When C<sub>11</sub>H<sub>6</sub>O<sub>4</sub> (space group P-1) is calculated with r2SCAN+rVV10, the elastic tensor component C<sub>44</sub> is 11.0 GPa, the elastic tensor component C<sub>55</sub> is 9.9 GPa, the elastic tensor component C<sub>66</sub> is 6.9 GPa, the elastic tensor component C<sub>14</sub> is -2.4 GPa, the elastic tensor component C<sub>15</sub> is -4.7 GPa and the elastic tensor component C<sub>16</sub> is -1.1 GPa.